Within r2SCAN+rVV10//rev-vdW-DF2, dissociation of adsorbed cyclo[CH(SiH3)CHCHCHCH] into adsorbed Cp and adsorbed SiH3 on Si-terminated C54-TiSi2(111) (remark: not checked against measurements; the surface itself rearranges) is found to have a reaction energy (each species adsorbed separately) of -0.48 eV.

An N atom (in C8H20N2Si; bonded to H, C and Si) of reacted SiH2(NHtBu)2 (split into C8H21N2Si (on Ru) and H (on Ru)) on clean Ru(0001) (0.63 nm⁻² coverage) was studied in PBEsol ΔSCF on r2SCAN+rVV10 geometries (remark: not checked against measurements; other products may be lower), where its core-level N 1s binding-energy shift (relative to N bonded to H, C and Si in gaseous SiH2(NHtBu)2, after adding the adsorbate-free surface's work function) equals -0.56 eV.

a substrate-free HfO2 film with a thickness of 6 cation layers, cut parallel to the (001) plane of the polar Pca21 crystal (P_s along c, 1 × (OH⁻ on the + face, H⁺ on the − face) adsorbed per cell of area 26 Å²) was studied in LDA on r2SCAN+rVV10 geometries (remark: not checked against measurements; rough, as the bare film leaves this phase), where its energy change from the bare film (per pair of charges put on the faces, taking up H2O, negative if favorable) equals -1.454 eV.

the gas-phase abstraction Ir(MeCp)(chd) + NH2 → Ir(cyclo[C(CH2)CHCHCHCH])(chd) + NH3 (chd: 1,3-cyclohexadiene) was studied in ωB97M-V//ωB97X-D3(BJ) (remark: this method missed its lab check on activation energies), where its activation enthalpy at 298 K (from separated reactants, doublet path) equals 26.6 kJ/mol.

Cl at the coincidence interface between Ru(0001) and β-Si3N4(0001) (area per solute 1.58 nm², supercell with 25:3 surface cells, rotation angle 30°, in-plane strains in Si3N4 of 2.6% and 2.6%) was studied in RPBE (remark: the same calculation in r2SCAN missed its lab check; an idealized interface, with no sites tried inside the Si3N4), where its Rice-Wang change in the work of separation per solute atom (negative if embrittling) (solute on the Ru fracture surface) equals -3.36 eV.

gaseous RhI4⁺ (triplet, rearranged, cation of: rhodium tetraiodide) was studied in r2SCAN-D4//ωB97X-D3(BJ) (remark: the singlet is spin-contaminated, so the true gap is probably about twice this; a ground state's spin is unsure), where its electronic energy of the singlet relative to the triplet equals 0.06 eV.

Hf in place of one Cu atom 1.0 Å below the Al-terminated θ-CuAl2(001) surface was studied in RPBE on rescaled rev-vdW-DF2 geometries (remark: the same calculation in rev-vdW-DF2 missed its lab check on pure metals; a whole plane shifted sideways, so it may depend on the slab's size), where its substitution energy (Hf taken from solid Hf, Cu returned to solid Cu) equals 0.69 eV.

SiH4/β-Si3N4(0001) with 6.0 nm⁻² Si–H and 6.0 nm⁻² NH (non-dissociative adsorption, θ = 0.67 nm⁻²) was studied in r2SCAN+rVV10, where its deformation energy of the surface equals 0.00 eV, its deformation energy of the adsorbate equals 0.00 eV, its interaction energy of the deformed adsorbate and surface equals -0.22 eV, its nonlocal dispersion term of the adsorption energy equals -0.14 eV, its zero-point energy change on adsorption equals 0.03 eV and its highest harmonic wavenumber of the adsorbate equals 2245 cm-1.

polar orthorhombic (Pca21) ZrO2 with Gd on 12.5% of the cation sites and compensating vacancies on 3.12% of the O sites (stress-free, one quasi-random Zr28Gd4O62 cell) was studied in GGA-PBEsol (remark: not checked against measurements; a more distorted form of the stress-free polar phase is lower), where its mean optical permittivity equals 5.31.

Within r2SCAN-D4//ωB97X-D3(BJ), the gas-phase dissociative electron attachment e⁻ + TiCp2 → TiCp + Cp⁻ (remark: not checked against measurements; a ground state's spin is unsure) is found to have a thermochemical threshold energy at 0 K of 2.99 eV.

the reaction Mo(CO)2(NH3)(g) + e⁻ → Mo(CO)(NH3)⁻(g) + CO(g) was studied in PBE0-D3(BJ)//ωB97X-D3(BJ) (remark: not checked against measurements; a ground state's spin is unsure), where its thermochemical threshold energy at 0 K equals 1.39 eV.

Within r2SCAN on r2SCAN+rVV10 geometries, an Al atom (in C2H6Al; bonded to 2 C, and to Cl of the surface) of reacted AlMe3 (split into C2H6AlCl (with Cl from the slab, with no bond to the surface) and CH3 (on Si)) on Si(100)-(2×1), with one Cl on each dimer atom (coverage 0.85 per nm²) (remark: other products may be lower) is found to have a Bader charge of Al (ground state) of 2.27 e, a Bader charge of Al (with the core hole, counting its charge) of 2.30 e and an adsorbate's gain of Bader electrons with the core hole (which overstates the charge transfer) of 0.34.

An O atom (bonded to 2 In and 1 Ga; 3.11 Å from the defect) at interstitial H (charge -1; as a hydroxyl; nearest metals In at 2.5 Å, In at 2.7 Å, Zn at 2.7 Å, In at 2.7 Å and In at 2.9 Å) in InGaZnO4 (amorphous, low density, 5.53 g/cm³) was studied in r²SCAN (remark: such values missed their lab check; a learned potential made the glass; metals trap two of the electrons, and in HSE06 such forms are almost never as stable as charge +1; includes a lasting rearrangement of the glass), where its quadrupole coupling C_Q of ¹⁷O equals 5.27 MHz and its field-gradient asymmetry η equals 0.63.

Within r2SCAN+rVV10, a surface Zr atom (bonded to 6 O, and to Cl of the adsorbate; 1.3 Å below the adsorbate-free surface's top heavy atom; one of 4 alike) beside reacted SiHCl3 (split into Cl2HSi (on O and Zr) and Cl (on Zr)) on clean m-ZrO2(-111) (0.75 nm⁻² coverage) (remark: other products may be lower) is found to have a shortest bond length Zr-O of 2.05 Å, a longest bond length Zr-O of 2.21 Å and a bond length Zr-Cl (to the adsorbate) of 2.64 Å.

Zr on Al's site at the intrinsic stacking fault on (111) in Al (Fm-3m) was studied in r2SCAN (VASP) (remark: this method missed its lab check; the reference site may not be converged), where its change in the fault energy per 1% of sites (estimated for a dilute random solution) equals -16.2 mJ/m².

Within GGA-PBEsol, Sn-substituted anatase TiO2 (3 Sn on Ti sites per 8 formula units) (SQS, no configurational averaging, zero stress, space group: P2) (remark: not checked against measurements) is found to have a lowest zone-center optical phonon (24-atom cell, no LO-TO splitting) of 50 cm-1 and a highest zone-center optical phonon (24-atom cell, no LO-TO splitting) of 786 cm-1.